{"formula": "CuP4Se4I", "sg": "Cmce", "xc": "r2SCAN+rVV10", "quadrupole coupling size (I) [MHz]": 511, "highest NQR line (I) [MHz]": 138}
{"formula": "EuNi2B2C", "sg": "I4/mmm", "xc": "r²SCAN", "volume [Å³ per atom]": 11.1}
{"formula": "Sc3InO", "sg": "Imma", "xc": "r²SCAN", "nearest neighbours (Sc–O) [Å]": 2.19, "nearest neighbours (Sc–In) [Å]": 3.04}
{"formula": "V6WAl", "sg": "Amm2", "xc": "r²SCAN", "nearest neighbours (V–V) [Å]": 2.53, "nearest neighbours (V–W) [Å]": 2.61, "nearest neighbours (V–Al) [Å]": 2.62}
{"formula": "La2RuPd3Ge4", "sg": "P-4m2", "xc": "r²SCAN", "electrons per atom (filled shells, Pd 4d)": 9.2, "band centre from the Fermi level (filled shells, Pd 4d) [eV]": -3.87, "electrons per atom (filled shells, Ge 4s)": 1.4, "band centre from the Fermi level (filled shells, Ge 4s) [eV]": -8.91, "electrons per atom (filled shells, Ge 4p)": 2.7, "band centre from the Fermi level (filled shells, Ge 4p) [eV]": -3.30}
{"formula": "CuAg9", "sg": "Cmmm", "xc": "r²SCAN", "mean Bader basin volume (Cu) [Å³]": 13.4, "mean Bader basin volume (Ag) [Å³]": 17.1}
{"formula": "MgIrZnSi", "sg": "P-3m1", "xc": "r²SCAN", "mean interband ε2 from 800 to 2500 nm": 11}
{"formula": "CuGa2(SeO3)4", "sg": "P21/c", "xc": "r2SCAN+U+rVV10", "net moment [μB per atom]": 0.00}
{"formula": "La2Cu3Ag", "sg": "Fmmm", "xc": "r²SCAN", "states at the Fermi level [per eV per atom]": 0.59}
{"formula": "LaVSe3", "sg": "Pnma", "xc": "r2SCAN shifted to the HSE06 gap", "refractive index at 589 nm (along a)": 3.29, "refractive index at 589 nm (along b)": 3.54, "refractive index at 589 nm (along c)": 3.68}
{"formula": "Ca2AuGe2Si", "sg": "Fmmm", "xc": "r²SCAN", "absorption of a small sphere in water (400 to 700 nm) [μm²/μm³]": 10, "absorption of a small sphere in water (700 to 1350 nm) [μm²/μm³]": 6.8}
{"formula": "Zr2IrP", "sg": "P21/m", "xc": "r²SCAN", "absorption of a small sphere in water (400 to 700 nm) [μm²/μm³]": 12, "absorption of a small sphere in water (700 to 1350 nm) [μm²/μm³]": 5.7}